| Crystal | Functional | Remark | Hopping diffusion barrier in the easiest direction [eV] |
|---|---|---|---|
| single Mn atom adsorbed on Ta(110) | r2SCAN+rVV10 | this method missed its lab check on barriers | 0.291 |